DFT results

We ran r2SCAN+rVV10 on Cs2LaInBr6 [P21/c] and found that its E_form is -1.88 eV per atom.
When trigonal Zr10Ge7 [P-31m] is calculated with r²SCAN, the E_form is -0.88 eV per atom.
When Ca3Mg [P63/mmc] is calculated with r²SCAN, the E_form is -0.01 eV per atom.
When tetragonal Ba5Y8Co4O21 [I4/m] is calculated with r2SCAN+U, the E_form is -3.14 eV per atom.
When Ba8P3NI4 [R-3m] is calculated with r2SCAN+rVV10, the E_form is -1.58 eV per atom.
When hexagonal Mg3RuRh2In3 [P-62m] is calculated with r²SCAN, the E_form is -0.29 eV per atom.
We ran r²SCAN on orthorhombic Ta3Nb13 [Amm2] and found that its E_form is 0.00 eV per atom.
When monoclinic Ca2Ag2US6 [C2/m] is calculated with r2SCAN+rVV10, the E_form is -1.38 eV per atom.
When tetragonal WNi2Zn [P4/mmm] is calculated with r²SCAN, the E_form is -0.09 eV per atom.
When rhombohedral Na3In3HfS8 [R-3m] is calculated with r²SCAN, the E_form is -1.23 eV per atom.
We ran r2SCAN+rVV10 on Ba2Bi2S5 [C2/m] and found that its E_form is -1.30 eV per atom.
When orthorhombic RaYAgSe3 [Cmcm] is calculated with r2SCAN+rVV10, the E_form is -1.78 eV per atom.
When Y2NiPd [P21/m] is calculated with r²SCAN, the E_form is -0.64 eV per atom.
We ran r²SCAN on Ba2Au3Ga4Si [P-4m2] and found that its E_form is -0.55 eV per atom.
When hexagonal Sc6NiSi2 [P-62m] is calculated with r²SCAN, the E_form is -0.54 eV per atom.
We ran r²SCAN on tetragonal ScTi2Ru3 [P4/mmm] and found that its E_form is -0.77 eV per atom.
When PuFePH [P4/nmm] is calculated with r²SCAN, the E_form is -0.81 eV per atom.
When monoclinic Sr2PtAu [P2_1/m] is calculated with r²SCAN, the E_form is -0.88 eV per atom.
We ran r2SCAN+rVV10 on cubic Fr2LiLuI6 [Fm-3m] and found that its E_form is -1.62 eV per atom.
When monoclinic Tl3TbBi2Te6 [C2/m] is calculated with r2SCAN+rVV10, the E_form is -0.64 eV per atom.
We ran r²SCAN on orthorhombic LaYGa3 [Cmcm] and found that its E_form is -0.79 eV per atom.
When hexagonal La5Pb3As [P6_3/mcm] is calculated with r²SCAN, the E_form is -1.05 eV per atom.
We ran r²SCAN on tetragonal LuFe4Al8 [I4/mmm] and found that its E_form is -0.38 eV per atom.
We ran r²SCAN on monoclinic ZnGa4Al [C2/c] and found that its E_form is 0.12 eV per atom.
We ran r2SCAN+rVV10 on tetragonal KAtBr4 [I4/mcm] and found that its E_form is -0.81 eV per atom.
When hexagonal MgNb3S6 [P6_322] is calculated with r²SCAN, the E_form is -1.42 eV per atom.
We ran r²SCAN on orthorhombic ZnPbP14 [Pnma] and found that its E_form is -0.11 eV per atom.
We ran r²SCAN on rhombohedral BaNi2Sn [R-3m] and found that its E_form is -0.30 eV per atom.
We ran r²SCAN on Na3Sc2PaS6 [C2/m] and found that its E_form is -1.90 eV per atom.
We ran r2SCAN+rVV10 on triclinic C20H13ClN2O3S [P-1] and found that its E_form is -0.04 eV per atom.
We ran r2SCAN+rVV10 on orthorhombic K3TlAs2 [Ibam] and found that its E_form is -0.46 eV per atom.
We ran r2SCAN+rVV10 on rhombohedral FrLuPo2 [R-3m] and found that its E_form is -1.26 eV per atom.